{"compound": "BrMoTe₄", "system": "ultrathin sheet", "method": "HSE06@PBE", "calculated Eg (direct) [eV]": 1.566}
{"compound": "AuInLu₆", "space_group": "Pm-3, #200", "method": "GGA-PBE", "ΔEf [eV atom⁻¹]": -0.20}
{"compound": "GeNi₄Si₃", "space_group": "R3, #146", "method": "GGA-PBE", "unit cell dimension a [Å]": 6.434, "c-axis length [Å]": 8.014, "ρ [g/cm^3]": 6.790, "mean nearest-neighbor separation [Å]": 2.384}
{"compound": "Al₃Ir", "space_group": "R-3m, #166", "system": "uniaxial [1-100] strain of -0.8%", "method": "vdW-DF-cx", "V/N [Å^3/atom]": 15.3}
{"compound": "GaK₂NaP₂", "space_group": "Ibam, #72", "system": "uniaxial [010] strain of -3%", "method": "revPBE", "calculated energy gap [eV]": 1.53}
{"compound": "MoO₆W", "space_group": "Fm-3m, #225", "method": "GGA-PBE", "remark": "doubtful: the cell isn't fully relaxed", "V/N [Å^3/atom]": 14.0}
{"compound": "CaMgH4", "space_group": "P21/m", "system": "-2.25% biaxial strain in the (010) plane", "method": "PET-OMat-S (machine-learned potential)", "strain energy [meV per atom]": 2.757, "mean in-plane stress (negative in compression) [GPa]": -1.879}
{"compound": "GeHfO3", "space_group": "I4/m", "system": "at 0.5 GPa", "method": "GGA-PBE", "me* [m_e]": 0.47}